Relaxed structures from a DFT study of In on P's site in InP (F-43m)

They can include metastable forms, forms that only their symmetry keeps from distorting, and reference structures, such as a clean host or a free molecule. Many lattices were held, and may come from another functional. Learned potentials proposed many of the starting structures, and made any amorphous part.

A supercell with the defect (109 In and 107 P atoms, charge +2, net moment 2 μB), relaxed in HSE06:
216
Lattice="0 0 17.7201 0 17.7203 0 -17.7203 0 0" pbc="T T T"
In -5.915 0.007 0.006
In -14.786 3.006 0.015
In -8.85 2.955 0.007
In -3.011 3.011 0.021
In -11.808 5.919 0.007
In -5.918 5.923 0.007
In -0.012 5.925 0.012
In -14.761 8.851 0.007
In -8.844 8.851 0.008
In -2.953 8.861 0.003
In -11.754 11.754 0.022
In -5.905 11.814 0.003
In -8.842 14.756 0.013
In -11.763 17.698 0.015
In -0.18 0.268 0.185
In -14.509 14.573 0.193
P -16.22 1.545 1.549
P -10.329 1.482 1.482
P -4.439 1.48 1.48
P -13.281 4.44 1.482
P -7.385 4.435 1.479
P -1.482 4.443 1.482
P -16.244 7.388 1.48
P -10.329 7.386 1.48
P -4.431 7.392 1.476
P -13.284 10.325 1.481
P -7.377 10.336 1.477
P -1.472 10.342 1.472
P -16.251 13.264 1.501
P -10.323 13.282 1.483
P -4.421 13.295 1.471
P -7.381 16.246 1.48
P -1.488 16.241 1.49
P -13.224 16.264 1.544
In -8.851 0.003 2.958
In -2.982 0.016 2.983
In -11.809 2.956 2.961
In -5.915 2.962 2.964
In -0.022 3.012 3.012
In -14.763 5.918 2.959
In -8.858 5.908 2.96
In -2.963 5.921 2.962
In -11.803 8.852 2.964
In -5.905 8.861 2.958
In -0.002 8.861 2.953
In -14.748 11.776 2.99
In -8.847 11.804 2.963
In -2.951 11.814 2.951
In -11.755 14.746 3.01
In -17.708 14.777 2.977
In -5.905 14.764 2.953
In -14.766 17.717 2.992
P -13.284 1.48 4.439
P -7.387 1.479 4.435
P -1.48 1.481 4.44
P -10.334 4.431 4.433
P -4.434 4.437 4.432
P -13.284 7.384 4.436
P -7.384 7.387 4.431
P -1.476 7.392 4.43
P -16.25 10.323 4.443
P -10.329 10.332 4.433
P -4.426 10.339 4.426
P -13.283 13.284 4.441
P -7.378 13.289 4.43
P -1.472 13.293 4.425
P -16.243 16.246 4.449
P -4.439 16.24 4.439
P -16.234 4.458 4.457
P -10.31 16.255 4.456
In -11.808 0.003 5.914
In -5.913 0.006 5.912
In -0.006 0.007 5.915
In -14.764 2.958 5.915
In -8.861 2.957 5.911
In -2.966 2.963 5.914
In -11.808 5.907 5.914
In -5.913 5.912 5.912
In -0.008 5.924 5.917
In -14.76 8.853 5.913
In -8.856 8.856 5.91
In -2.958 8.862 5.905
In -11.803 11.802 5.915
In -5.906 11.807 5.906
In -0.002 11.813 5.907
In -14.759 14.76 5.918
In -8.845 14.759 5.916
In -2.954 14.764 5.908
P -16.246 1.48 7.383
P -10.336 1.478 7.39
P -4.437 1.48 7.385
P -13.287 4.429 7.39
P -7.387 4.431 7.387
P -1.481 4.437 7.383
P -16.241 7.384 7.386
P -10.333 7.383 7.387
P -4.432 7.387 7.383
P -13.284 10.329 7.386
P -7.383 10.334 7.383
P -1.477 10.335 7.378
P -16.244 13.285 7.383
P -10.328 13.285 7.383
P -4.431 13.289 7.38
P -13.286 16.245 7.385
P -7.386 16.247 7.385
P -1.48 16.246 7.382
In -14.765 0.004 8.844
In -2.96 0.004 8.849
In -0.008 2.957 8.847
In -0.008 8.85 8.844
In -14.762 11.807 8.848
In -2.962 11.805 8.848
In -11.808 14.759 8.846
In -5.917 14.76 8.846
In -0.012 14.757 8.842
In -8.856 0.007 8.856
In -11.811 2.956 8.861
In -5.912 2.957 8.861
In -14.762 5.911 8.855
In -8.861 5.907 8.861
In -2.961 5.909 8.859
In -11.808 8.854 8.862
In -5.911 8.857 8.857
In -8.858 11.805 8.859
P -13.296 1.47 10.339
P -7.39 1.478 10.337
P -1.485 1.486 10.324
P -16.262 4.444 10.322
P -10.337 4.427 10.337
P -4.435 4.432 10.334
P -13.287 7.38 10.336
P -7.387 7.383 10.334
P -1.481 7.387 10.33
P -16.232 10.31 10.309
P -10.334 10.332 10.335
P -4.433 10.333 10.33
P -13.279 13.281 10.324
P -7.384 13.286 10.33
P -1.481 13.283 10.323
P -16.248 16.242 10.31
P -10.325 16.229 10.325
P -4.456 16.257 10.309
In -11.78 0.004 11.779
In -5.914 0.004 11.808
In -14.764 2.994 11.772
In -8.862 2.956 11.811
In -2.961 2.958 11.808
In -11.809 5.906 11.809
In -5.914 5.907 11.808
In -0.007 5.92 11.808
In -14.763 8.853 11.809
In -8.861 8.854 11.81
In -2.965 8.854 11.805
In -11.809 11.805 11.81
In -5.915 11.802 11.804
In -0.022 11.753 11.753
In -3.01 14.747 11.754
In -14.785 14.75 11.757
In -8.849 14.76 11.811
In -0.017 17.703 11.758
P -16.218 13.215 13.217
P -1.544 16.269 13.22
P -16.302 1.503 13.261
P -10.34 1.469 13.297
P -4.438 1.481 13.284
P -13.296 4.426 13.296
P -7.391 4.429 13.288
P -1.484 4.441 13.28
P -16.246 7.387 13.285
P -10.336 7.38 13.288
P -4.437 7.385 13.285
P -13.283 10.326 13.284
P -7.386 10.33 13.286
P -1.479 10.326 13.285
P -10.327 13.282 13.283
P -4.439 13.286 13.285
P -13.27 16.188 13.269
P -7.384 16.245 13.286
In -14.48 0.295 14.464
In -0.175 14.586 14.496
In -8.844 0.003 14.765
In -2.99 0 14.767
In -11.78 2.986 14.763
In -5.915 2.958 14.764
In -0.017 3.007 14.786
In -14.764 5.926 14.763
In -8.857 5.91 14.762
In -2.96 5.919 14.764
In -11.808 8.853 14.764
In -5.911 8.856 14.761
In -0.005 8.851 14.762
In -14.765 11.775 14.768
In -8.85 11.808 14.765
In -2.98 11.785 14.75
In -11.761 14.75 14.789
In -5.918 14.761 14.76
P -7.384 1.48 16.246
P -1.544 1.543 16.223
P -16.248 4.457 16.248
P -4.456 4.458 16.234
P -13.286 7.386 16.246
P -7.386 7.384 16.242
P -1.48 7.388 16.244
P -16.242 10.319 16.243
P -10.309 10.311 16.234
P -13.222 13.219 16.226
P -7.382 13.286 16.245
P -1.484 13.28 16.247
P -10.309 16.241 16.248
P -4.447 16.248 16.242
P -13.274 1.49 16.297
P -10.326 4.439 16.26
P -4.437 10.328 16.25
In -16.403 16.087 16.405
In -17.708 11.791 17.708
In -2.973 14.779 17.707

A supercell with the defect (109 In and 107 P atoms, charge +2), relaxed in HSE06:
216
Lattice="0 0 17.7201 0 17.7203 0 -17.7203 0 0" pbc="T T T"
In -11.802 0 0
In -5.985 0.031 0.003
In -2.984 3.03 0.002
In -14.758 8.849 -0.002
In -2.952 8.849 0
In -17.688 11.757 0.027
In -11.801 11.804 -0.002
In -14.71 14.736 0.024
P -4.597 1.644 1.412
P -16.233 1.481 1.535
P -10.339 1.481 1.474
P -13.284 4.436 1.489
P -7.438 4.486 1.456
P -1.482 4.455 1.475
P -16.239 7.382 1.475
P -10.336 7.385 1.467
P -4.435 7.388 1.474
P -13.237 10.284 1.463
P -7.391 10.329 1.49
P -1.467 10.311 1.481
P -16.09 13.138 1.451
P -10.332 13.284 1.475
P -4.44 13.274 1.535
P -13.264 16.236 1.48
P -7.408 16.251 1.476
In -1.451 16.228 1.754
In -3.211 0.259 2.939
In -8.876 0.013 2.963
In -11.809 2.95 2.962
In -0.038 2.986 2.971
In -6.013 3.059 2.987
In -14.769 5.911 2.962
In -8.885 5.933 2.967
In -2.966 5.925 2.964
In -17.704 8.845 2.968
In -11.788 8.836 2.969
In -5.904 8.856 2.962
In -14.665 11.71 2.994
In -8.864 11.815 2.962
In -2.905 11.779 2.983
In -17.484 14.529 2.993
In -11.796 14.75 2.969
In -5.94 14.806 2.972
In -14.734 17.67 2.982
P -13.291 1.471 4.432
P -7.4 1.484 4.439
P -1.497 1.47 4.421
P -16.248 4.427 4.432
P -10.339 4.431 4.436
P -4.439 4.446 4.439
P -13.284 7.376 4.438
P -7.386 7.389 4.436
P -1.474 7.384 4.436
P -16.228 10.311 4.448
P -10.326 10.33 4.438
P -4.427 10.335 4.433
P -13.265 13.273 4.448
P -7.383 13.293 4.432
P -10.334 16.245 4.436
P -4.424 16.267 4.42
P -1.438 13.252 4.461
P -16.209 16.206 4.462
In -11.811 -0.002 5.913
In -5.924 0.016 5.923
In -14.772 2.946 5.909
In -8.873 2.96 5.923
In -2.97 2.971 5.925
In -11.814 5.902 5.919
In -5.913 5.921 5.923
In 0.001 5.909 5.913
In -14.754 8.84 5.928
In -8.854 8.862 5.918
In -2.951 8.858 5.914
In -17.694 11.771 5.948
In -11.793 11.8 5.929
In -5.902 11.816 5.909
In -8.862 14.766 5.912
In -2.926 14.774 5.896
In -0.007 17.692 5.898
In -14.723 14.741 5.951
P -16.258 1.462 7.365
P -10.342 1.476 7.391
P -4.433 1.478 7.389
P -13.296 4.421 7.386
P -7.389 4.435 7.388
P -1.475 4.434 7.387
P -16.243 7.374 7.396
P -10.334 7.384 7.387
P -4.43 7.392 7.392
P -13.282 10.328 7.394
P -7.377 10.342 7.386
P -1.475 10.317 7.402
P -16.232 13.277 7.401
P -10.324 13.289 7.396
P -4.416 13.304 7.365
P -13.269 16.245 7.404
P -7.388 16.245 7.386
P -1.473 16.242 7.388
In 0 2.948 8.849
In -2.95 11.818 8.85
In -5.901 14.768 8.849
In -14.771 17.718 8.849
In -8.865 0.006 8.862
In -2.954 0.001 8.857
In -11.819 2.954 8.864
In -5.914 2.962 8.862
In -14.764 5.898 8.866
In -8.864 5.911 8.865
In -2.958 5.91 8.862
In -17.714 8.85 8.872
In -11.808 8.854 8.867
In -5.907 8.867 8.864
In -14.754 11.801 8.874
In -8.851 11.811 8.866
In -17.713 14.761 8.858
In -11.803 14.76 8.872
P -13.303 1.472 10.329
P -7.39 1.482 10.333
P -1.477 1.477 10.329
P -16.25 4.418 10.33
P -10.341 4.431 10.333
P -4.436 4.436 10.333
P -13.29 7.381 10.336
P -7.385 7.39 10.334
P -1.478 7.384 10.337
P -16.24 10.329 10.343
P -10.33 10.335 10.336
P -4.426 10.348 10.329
P -13.283 13.285 10.342
P -7.373 13.295 10.33
P -1.472 13.288 10.33
P -16.243 16.243 10.33
P -10.334 16.247 10.338
P -4.432 16.248 10.328
In -17.712 0.009 11.792
In -11.819 0.005 11.8
In -5.911 0.006 11.796
In -14.769 2.951 11.806
In -8.867 2.959 11.809
In -2.958 2.955 11.796
In -17.715 5.909 11.797
In -11.814 5.907 11.812
In -5.912 5.915 11.809
In -14.762 8.854 11.815
In -8.86 8.861 11.812
In -2.958 8.866 11.801
In -17.715 11.814 11.804
In -11.806 11.806 11.813
In -5.907 11.814 11.806
In -14.768 14.763 11.802
In -8.862 14.763 11.798
In -2.961 14.76 11.788
P -16.251 1.47 13.296
P -10.351 1.48 13.279
P -4.442 1.485 13.28
P -13.298 4.426 13.284
P -7.393 4.438 13.281
P -1.494 4.45 13.269
P -16.244 7.375 13.284
P -10.337 7.387 13.286
P -4.435 7.401 13.278
P -13.287 10.332 13.288
P -7.382 10.342 13.285
P -1.461 10.329 13.282
P -16.242 13.287 13.291
P -10.325 13.289 13.283
P -4.424 13.297 13.295
P -13.283 16.232 13.281
P -1.477 16.247 13.261
P -7.404 16.264 13.269
In -14.735 0.005 14.739
In -17.715 3.005 14.719
In -2.958 11.78 14.739
In -5.961 14.759 14.718
In -0.011 14.776 14.72
In -2.954 17.718 14.707
In -8.883 0.008 14.753
In -11.819 2.958 14.759
In -5.92 2.966 14.755
In -14.763 5.906 14.76
In -8.865 5.912 14.761
In -2.961 5.932 14.752
In -17.713 8.846 14.76
In -11.812 8.858 14.764
In -5.911 8.867 14.759
In -14.76 11.805 14.763
In -8.859 11.81 14.76
In -11.798 14.76 14.759
P -7.415 1.494 16.218
P -1.537 1.53 16.206
P -16.249 4.427 16.25
P -10.347 4.435 16.235
P -4.449 4.463 16.219
P -13.29 7.38 16.238
P -7.39 7.396 16.234
P -1.475 7.386 16.239
P -16.235 10.319 16.231
P -10.33 10.336 16.237
P -13.272 13.281 16.231
P -7.384 13.294 16.25
P -1.429 13.271 16.246
P -16.228 16.198 16.246
P -10.337 16.245 16.239
P -4.487 16.303 16.206
P -13.294 1.47 16.252
P -4.424 10.338 16.252
In -17.455 0.315 17.417
In -3.271 14.497 17.417
In -14.739 2.981 17.717
In -8.879 2.966 17.715
In -17.717 5.921 17.717
In -11.814 5.91 17.714
In -5.921 5.928 17.714
In -8.864 8.861 17.713
In -5.936 11.784 17.716
In -8.874 14.766 17.718
